Computed values

With r2SCAN, we obtain for monoclinic Cu4MgSn (#12) a mean bond length between the Mg site and its 12 nearest neighbours of 2.745 Å.
Calculations on monoclinic Au8Zn2Mg (#12) with PBEsol yield a mean bond length between the Mg site and its 12 nearest neighbours of 2.879 Å.
Calculations on monoclinic Mg2Al (#15) with r2SCAN yield a mean bond length between the Mg site and its 12 nearest neighbours of 3.048 Å.